| Formula | System | Theory | Remark | Isotropic ¹³⁷Ba hyperfine coupling a [MHz] | Anisotropic ¹³⁷Ba hyperfine parameter b (A∥ = a + 2b) [MHz] |
|---|---|---|---|---|---|
| m-hafnium(IV) oxide | N-Ba pair (NO–BaHf), charge +2, spin 1/2, on the O site with 3 Hf at a mean 2.08 Å, about C1 symmetry, nucleus: Ba with 9 O at 2.32 to 3.16 Å and 1 N at 2.85 Å, part of the defect, 2.85 Å from the atom with the most spin | HSE | the isotropic part lacks core polarization | 15.5 | 2.30 |